Computed values

When YPd5Au2 in I4/mmm is calculated with r2SCAN meta-GGA, the states at Fermi level with spin-orbit coupling is 0.35 per eV per atom.
When Rh₅Nb₄Mg in P4/mmm is calculated with r2SCAN meta-GGA, the interband ε2 (3 eV) is 18 and the interband ε2 (5 eV) is 14.
We ran r2SCAN meta-GGA on InNbTiC in P6̄m2 and found that its mean Bader charge (Ti) is 1.49 e, its mean Bader charge (Nb) is 1.16 e, its mean Bader charge (In) is -0.67 e and its mean Bader charge (C) is -1.99 e.
We ran HSE06 hybrid DFT on La2Y3ScTe6 in C2/m and found that its calculated band gap is 0.0 eV.